Calculated properties

With DD-PBE0, we obtain for amorphous InGaZnO₄ with one O atom replaced by Cl (O site coordinated by one Zn (1.97 Å), one Ga (2.01 Å) and two In (2.11, 2.54 Å) in the pristine host) (remark: a learned potential made the glass; not checked against measurements; one site in one model) a reaction energy for filling the oxygen vacancy with ½Cl₂ (charge state 0 → +1, Fermi level at the CBM, negative if favorable) of -1.50 eV and a reaction energy for filling the oxygen vacancy with ½Cl₂ (charge state +2 → +1, Fermi level at the CBM, negative if favorable) of -2.73 eV.